First-principles data

AuCaSrAs (space group F-43m) by LDA -> ν_VRH 0.273, polycrystalline longitudinal sound velocity 3.784 km s⁻¹, v_t (polycrystal) 2.114 km s⁻¹, θ_D from elastic constants 244.1 K
Zn3Ru (space group Pmmm) by PBEsol -> ν_VRH 0.410, polycrystalline longitudinal sound velocity 4.464 km s⁻¹, v_t (polycrystal) 1.742 km s⁻¹, θ_D from elastic constants 246.8 K
CsCl-type ruthenium monosilicide (space group Pm-3m) by PET-OMAD-S (machine-learned potential) -> ν_VRH 0.302, polycrystalline longitudinal sound velocity 6.784 km s⁻¹, v_t (polycrystal) 3.610 km s⁻¹, θ_D from elastic constants 520.1 K
IrKCs2H6 (space group Fm-3m) by HSE06 -> ν_VRH 0.279, polycrystalline longitudinal sound velocity 2.872 km s⁻¹, v_t (polycrystal) 1.589 km s⁻¹, θ_D from elastic constants 203.4 K
SnS2 (tin disulfide) (space group Fd-3m) by PBEsol -> ν_VRH 0.230, polycrystalline longitudinal sound velocity 4.206 km s⁻¹, v_t (polycrystal) 2.490 km s⁻¹, θ_D from elastic constants 288.2 K
KNa2Bi (space group Fm-3m), on the lattice of KNa2Sb by LDA -> ν_VRH 0.230, polycrystalline longitudinal sound velocity 3.304 km s⁻¹, v_t (polycrystal) 1.957 km s⁻¹, θ_D from elastic constants 216.2 K
NbTa3Rb4O12 (space group Im-3m) by PBEsol -> ν_VRH 0.230, polycrystalline longitudinal sound velocity 7.046 km s⁻¹, v_t (polycrystal) 4.172 km s⁻¹, θ_D from elastic constants 584.6 K
SrGeBr6 (space group Fm-3m) by HSE06 -> ν_VRH 0.363